Computed values

* Sc4Pt2Ag [R-3m]: r2SCAN mean interband ε2 from 800 to 2500 nm 31
* tetragonal C1 La1 N1 Ni1 [P4/nmm]: r2SCAN mean interband ε2 from 800 to 2500 nm 18
* Au6In [P4/mmm]: r2SCAN mean interband ε2 from 800 to 2500 nm 50
* orthorhombic Al1 Au5 [Cmmm]: r2SCAN mean interband ε2 from 800 to 2500 nm 32
* tetragonal Cu1 Sn3 Sr1 [I4mm]: r2SCAN mean interband ε2 from 800 to 2500 nm 30
* NbCuSi2 [P4/nmm]: r2SCAN mean interband ε2 from 800 to 2500 nm 21
* monoclinic Bi1 Rh1 Y2 [P2_1/m]: r2SCAN+rVV10 mean interband ε2 from 800 to 2500 nm 26
* tetragonal Ir4 Mg3 Si1 [I4/mmm]: r2SCAN mean interband ε2 from 800 to 2500 nm 8.5
* Zr3Zn5 [Cmmm]: r2SCAN mean interband ε2 from 800 to 2500 nm 31
* orthorhombic Au5 In1 Pd6 [Cmmm]: r2SCAN mean interband ε2 from 800 to 2500 nm 26
* Y8C3NSe3 [R-3m]: r2SCAN mean interband ε2 from 800 to 2500 nm 6.0
* monoclinic C1 Ge2 La2 Os2 [C2/m]: r2SCAN mean interband ε2 from 800 to 2500 nm 23
* orthorhombic In1 La2 Ru1 [Cmcm]: r2SCAN mean interband ε2 from 800 to 2500 nm 28
* triclinic Ir4 Rh5 W1 [P1]: r2SCAN mean interband ε2 from 800 to 2500 nm 106
* orthorhombic Ir1 Si3 V12 [Pmmm]: r2SCAN mean interband ε2 from 800 to 2500 nm 64
* tetragonal B4 Re4 Y1 [P4_2/nmc]: r2SCAN mean interband ε2 from 800 to 2500 nm 52
* rhombohedral Al1 Au2 Sn1 [R-3m]: r2SCAN mean interband ε2 from 800 to 2500 nm 47
* Ba3Au2Si4 [C2/m]: r2SCAN mean interband ε2 from 800 to 2500 nm 18
* tetragonal Ag1 Hf1 Pt1 [P4/nmm]: r2SCAN mean interband ε2 from 800 to 2500 nm 11
* orthorhombic Ga3 Ni1 Ru2 [Cmmm]: r2SCAN mean interband ε2 from 800 to 2500 nm 21
* Hf2MnFe [P4/mmm]: r2SCAN mean interband ε2 from 800 to 2500 nm 22
* Ag2SbS3 [Immm]: r2SCAN mean interband ε2 from 800 to 2500 nm 17
* tetragonal Ga1 Mn2 Ti1 [P4/mmm]: r2SCAN mean interband ε2 from 800 to 2500 nm 40
* Sc4HfP5 [Immm]: r2SCAN mean interband ε2 from 800 to 2500 nm 8.2
* hexagonal Nb2 Rh1 V3 [P6_3/mmc]: r2SCAN mean interband ε2 from 800 to 2500 nm 53
* BaAg3Sn2 [C2/m]: r2SCAN mean interband ε2 from 800 to 2500 nm 24
* monoclinic Co2 In3 La3 [C2/m]: r2SCAN mean interband ε2 from 800 to 2500 nm 36
* Mn2NiZn [P4mm]: r2SCAN mean interband ε2 from 800 to 2500 nm 26
* monoclinic In1 Pa1 Ru1 [C2/m]: r2SCAN mean interband ε2 from 800 to 2500 nm 32
* tetragonal Al4 Ir3 La2 Pd1 [P-4m2]: r2SCAN mean interband ε2 from 800 to 2500 nm 37
* rhombohedral Ca2 Pd3 Sn2 [R3m]: r2SCAN mean interband ε2 from 800 to 2500 nm 28
* cubic S8 Sc6 Zr1 [Fm-3m]: r2SCAN mean interband ε2 from 800 to 2500 nm 11